Q: What does PBEsol + transition-state theory with r²SCAN vibrations give for cubic CoSi2 [Fm-3m] (exactly stoichiometric) (remark: the same calculation in r2SCAN missed its lab check on diffusion in compounds; the vibrations may not be converged with the k-points; a lower path may exist)?
A: The base-10 logarithm of the net-transport diffusion coefficient of cobalt, as distinct from its tracer value, in cm²/s at 100 °C is -45.2, the base-10 logarithm of the net-transport diffusion coefficient of cobalt, as distinct from its tracer value, in cm²/s at 300 °C is -30.4 and the base-10 logarithm of the net-transport diffusion coefficient of cobalt, as distinct from its tracer value, in cm²/s at 400 °C is -26.3.